Calculated properties

When a nitrogen-for-oxygen substitution (next to 4 Ba and 2 La) in Ba3LaO4 (space group P-1, no. 2) (1 in 16) is calculated with HSE06, the electronic DOS in a window of about ±0.4 eV centered on the Fermi energy is 0.180 states/eV per atom.
When Pt2GeSn (space group Pmmn, no. 59) is calculated with r2SCAN+rVV10 (remark: doubtful: it includes the strain energy of another functional's geometry), the E_form is -0.54 eV/atom.
When N substituting for O in HHgOF (space group P212121) (1 in 8) is calculated with HSE06+D3(BJ) (remark: doubtful), the calculated width of the largest electronic gap close to EF is 1.445 eV.
When CoPt (space group P21/m) is calculated with PBEsol, the lattice parameter a is 2.657 Å, the length of lattice vector b is 4.016 Å, the unit-cell edge length c is 5.031 Å, the ρ_calc is 16.29 g cm⁻³, the avg. NN distance rNN is 2.474 Å and the average distance from Pt to its 13 nearest neighbors is 2.700 Å. Experiment gives CoPt (P4/mmm) a density of 15.5 g/cm³.
We ran vdW-DF-C09 on the (110) surface of TiTa2 (space group I4/mmm) (9.3 Å film) and found that its E_surf is 2.63 J/m2.
We ran r2SCAN+rVV10+SOC on I substituting for Te (site 5 of 7) in MgCd5HgTe7 (space group P1) (1 in 14) (remark: doubtful: it includes the strain energy of another functional's geometry) and found that its substitution energy E_sub is 0.69 eV.
We ran PBEsol on a phosphorus-for-selenium substitution in ZnIr2Se4 (space group I4_1/amd, no. 141) (1 in 16) and found that its substitution energy E_sub is 0.32 eV.
When Ca2AgInSe4 (space group I-42m, no. 121) is calculated with PBEsol, the electron effective mass m* is 0.19 mₑ.
When the GaVO4 (110) surface (space group Cmcm, no. 63) (9.2 Å film) is calculated with SOGGA, the ionization potential (IP) is 4.16 eV.
When Si2GeSb3Te9 (space group Cm) is calculated with r2SCAN+rVV10, the calculated band gap Eg is 0.00 eV.
When the Ca2Ir2InSn3 (010) surface (space group Cm, no. 8) (8.7 Å film) is calculated with r2SCAN, the E_surf is 1.15 J/m2.
When neutral silver on the magnesium site in Mg2Sc3Ag3 (space group P-1, no. 2) (32-atom cell, from the pure elements) is calculated with rMS-RPBEl (remark: doubtful: it includes the strain energy of another functional's geometry), the E_f is -0.39 eV.
We ran HSE06 on Pd3Ni3Ag2AuIn6 (space group R3, no. 146) and found that its calculated band gap Eg is 0.00 eV.
When Ga substituting for Sb (site 3 of 3) in La4Ni3Sb8 (space group Fmm2) (1 in 16) is calculated with r2SCAN, the lattice parameter a is 8.845 Å, the length of lattice vector b is 8.789 Å, the unit-cell edge length c is 20.02 Å, the doped-site bond distance d_avg, averaged over the 3 nearest neighbours is 2.344 Å and the volume change per atom is -0.596 %.
When the Mg3PdAl3Ge2 (10-10) surface (space group P-62m, no. 189) (5.8 Å film) is calculated with PET-OMat-S (machine-learned potential), the E_surf is 0.87 J/m2.
We ran RS-DDH on a calcium-for-lanthanum substitution in Ba2LaTaO6 (space group R-3, no. 148) (1 in 4) and found that its calculated width of the largest electronic gap close to EF is 4.750 eV, its calculated E_gap (HOMO-LUMO) is 0.781 eV, its total spin moment ms of the cell is 1 Bohr magnetons and its largest single-site spin moment (m_max) is 0.160 Bohr magnetons.
When Sb3Te4 (space group Cmmm, no. 65) is calculated with r2SCAN, the length of lattice vector b is 12.23 Å, the ρ_calc is 6.144 g cm⁻³, the avg. NN distance rNN is 3.077 Å and the average distance from Sb to its 6 nearest neighbors is 3.095 Å.
When V4AuC3 (space group P6_3/mmc, no. 194) is calculated with PBEsol, the elastic stiffness constant C33 is 431.5 GPa, the elastic stiffness constant C44 is 95.03 GPa and the Hill-averaged Poisson ratio is 0.287.
When Sc3CoZn2 (space group P4/mmm, no. 123) is calculated with BEEF-vdW, the total magnetic moment per atom is 0.05 μB/atom.
When CaIrSn (space group P4/nmm, no. 129) is calculated with r2SCAN, the E_form is -0.62 eV/atom.
When the Nb4N5 (110) surface (space group I4/m, no. 87) (14.5 Å film) is calculated with r2SCAN+SOC (remark: doubtful: it includes the strain energy of another functional's geometry), the E_surf is 2.33 J/m2.
We ran r2SCAN on a neutral F vacancy (7-fold site) in SrAg6F8 (space group R-3) (30-atom cell, from the pure elements) (remark: doubtful: it includes the strain energy of another functional's geometry) and found that its E_f is 2.68 eV.
When a neutral titanium vacancy defect (site 2 of 2) in HfTi4C5 (space group I4/mmm, no. 139) (50-atom cell) is calculated with HSE06 (remark: doubtful: the cell's symmetry or starting geometry may have kept it from a lower structure), the electronic DOS in a window of about ±0.4 eV centered on the Fermi energy is 0.161 states/eV per atom.
When Ti2Ta2Zn (space group Fmmm, no. 69) is calculated with HISS, the calculated band gap Eg is 0.00 eV.
When In substituting for Si in BaUSi2O8 (space group Cmcm) (1 in 4) is calculated with TM, the total spin moment ms of the cell is 1 Bohr magnetons and the largest single-site spin moment (m_max) is 0.284 Bohr magnetons.
We ran HSE06 on the ZnReF6 (11-20) surface (space group R-3, no. 148) (5.2 Å film) and found that its total magnetic moment per atom is 0.38 μB/atom.
We ran PBEsol on the Au5Cu2 (001) surface (space group C2/c, no. 15) (3.6 Å film) and found that its E_surf is 1.35 J/m2.
When Y2HfRh2 (space group P4/mbm, no. 127) is calculated with r2SCAN, the electronic DOS in a window of about ±0.4 eV centered on the Fermi energy is 0.736 states/eV per atom.
When a cadmium-for-manganese substitution (site 2 of 2) in CaMn2SnO6 (space group R3, no. 146) (1 in 8) is calculated with r2SCAN, the total spin moment ms of the cell is 27 Bohr magnetons and the largest single-site spin moment (m_max) is 4.159 Bohr magnetons.
When the HfZr2TiN4 (11-20) surface (space group P3m1, no. 156) (7.7 Å film) is calculated with r2SCAN+SOC, the electronic DOS in a window of about ±0.2 eV centered on the Fermi energy is 0.497 states/eV per atom.
When a neutral titanium interstitial in spinel CdIn2O4 (space group Fd-3m, no. 227) (28-atom cell, from the pure elements) is calculated with r2SCAN (remark: doubtful: it includes the strain energy of another functional's geometry), the E_f is 1.20 eV.
We ran TM on the (101) surface of rutile MgF2 (space group P42/mnm) (12.8 Å film) and found that its ionization potential (IP) is 8.37 eV.